tetragonal K₂Ba₂OTe₂ (I4/mmm); r²SCAN; density: 4.34 g/cm³; energy above competing phases: 85 meV/atom; cohesive energy: 3.74 eV/atom
tetragonal AgP₃ (I4̄2d); r²SCAN; energy of formation: 0.1 eV per atom [experimental value: AgP3 (phase not stated): formation enthalpy = -16.5 kcal/mol (298 K)]
monoclinic Na₅Li₂P₅O₁₆ (Cc); r2SCAN+rVV10; density: 2.53 g/cm³; cohesive energy: 5.02 eV/atom
rhombohedral barium iron tantalate (R3̄m); r²SCAN; energy of formation: -2.9 eV per atom
BaPd3Pt2 (P6/mmm); PBEsol; net moment: 0.0 μB per atom
rock-salt lutetium(III) nitride; r2SCAN+rVV10; net moment: 0.0 μB per atom
wurtzite magnesium telluride; DD-RSH-CAM with spin-orbit coupling; calculated band gap: 3.8 eV [experimental value: band gap = 3.49 eV (β, wurtzite, direct)]
cubic Rh₂TlPb (Fm3̄m); r²SCAN (remark: the magnetic order is undecided); largest atomic moment: 0.27 μB; magnetisation: 0.09 T; size of the spin polarisation at Fermi level: 29 %; lead of parallel spins over the best other order: 2.5 meV per magnetic atom
rhombohedral KBaSeCl (R3m); the Bethe-Salpeter equation (on r2SCAN's bands); binding energy of the lowest singlet exciton by the Bethe-Salpeter equation: 0.577 eV; height of the lowest singlet exciton above the lowest triplet: 48.4 meV
tetragonal K₂CdSiS₄ (I4̄); r²SCAN; density: 2.73 g/cm³; energy above competing phases: 31 meV/atom
orthorhombic WReB (Fmmm); r²SCAN; density: 17.78 g/cm³; cohesive energy: 7.48 eV/atom; states at Fermi level: 0.56 per eV per atom
hexagonal Y₂Ga₂AlSi (P6̄m2); r²SCAN; lowest plasma frequency of any direction: 3.77 eV; highest plasma frequency of any direction: 4.69 eV; root-mean-square Fermi velocity: 7.04 10⁵ m/s; resistivity times mean free path: 18.4 10⁻¹⁶ Ω m²; resistivity times mean free path, along the best axis: 16.5 10⁻¹⁶ Ω m²; resistivity times mean free path, along the worst axis: 23.6 10⁻¹⁶ Ω m²
LiYPb (F-43m); r²SCAN; density: 6.91 g/cm³; energy above competing phases: 212 meV/atom; cohesive energy: 3.31 eV/atom; states at Fermi level: 0.12 per eV per atom
orthorhombic Rh₄InAs₃ (Imm2); anisotropic Eliashberg theory in r2SCAN; superconducting temperature by anisotropic Eliashberg theory in r2SCAN: 0.0 K
orthorhombic BaTiB₂O₆ (Pmn2₁); r2SCAN, of the electrons alone, at long wavelengths; refractive index: 1.836; birefringence: 0.006
Ti2InC (P63/mmc); r²SCAN; logarithmic mean energy of the phonons that couple in r2SCAN: 30.9 meV; product of λ and the phonons' mean square energy in r2SCAN: 221 meV²